Computed values

According to DD-PBE0 on HSE06 geometries, the Zn–Ga complex (Zn_Al–Ga_Al) in aluminum nitride (charge +1, spin 1, about Cs symmetry, nucleus: Zn with 4 N at 1.92 to 2.15 Å, part of the defect, 2.15 Å from the atom with the most spin) (remark: the isotropic part lacks core polarization) has an a_iso(⁶⁷Zn) of -67.4 MHz and an axial component (A∥ − A_iso)/2 of the ⁶⁷Zn hyperfine tensor of -2.14 MHz.
At the DD-PBE0 on HSE06 geometries level, S on O's site next to S on O's site in wurtzite ZnO in P63mc (charge +1, spin 1/2, about Cs symmetry, nucleus: Zn with 2 O at 1.89 Å and 2 S at 2.27 Å, 2.27 Å from the atom with the most spin) (remark: this charge is never the stable one; the isotropic part lacks core polarization) shows an a_iso(⁶⁷Zn) of -21.9 MHz and an axial component (A∥ − A_iso)/2 of the ⁶⁷Zn hyperfine tensor of 3.57 MHz.